## the reaction MoOCl4(g) + 3 H2(g) → Mo(s) + 4 HCl(g) + H2O(g)
r2SCAN+rVV10//rev-vdW-DF2 results
remark: this method missed its lab check, putting depositions too far uphill
ΔE_el for the reaction: 0.69 eV
ΔG_rxn (200 °C, each gas at 1 bar): 0.04 eV
ΔG_rxn (300 °C, each gas at 1 bar): -0.13 eV
ΔG_rxn (400 °C, each gas at 1 bar): -0.30 eV

## reaction Ru(PhEt)(chd)(g) + 14 HCOOH(g) → Ru(s) + 28 CO(g) + 23 H2(g), PhEt: ethylbenzene, chd: 1,3-cyclohexadiene
RPBE//rev-vdW-DF2 results
remark: this method missed its lab check, putting depositions too far uphill
ΔE_el for the reaction: 29.34 eV
ΔG_rxn (200 °C, each gas at 1 bar): -0.67 eV
ΔG_rxn (300 °C, each gas at 1 bar): -5.67 eV
ΔG_rxn (400 °C, each gas at 1 bar): -10.70 eV